DFT results

amorphous SiO2 with 4.1 OH/nm², reaction [C2H2N3]* + Mo(CO)6 → [C2H2N3]Mo(CO)5* + CO at a full inhibitor layer of 1,2,4-triazole (bound by triazole + OH* → C2H2N3* + H2O; 3.4 per nm²), less one molecule per cell,, 1.45 nm² cell / ωB97M-V//r2SCAN+rVV10 (remark: not checked against measurements; from a constrained structure, not a true saddle; one patch of a glass that a learned potential made; the slab has a lower form) / transition-state energy (relative to the separated reactants): 0.74 eV / activation barrier (from the adsorbed state): 1.49 eV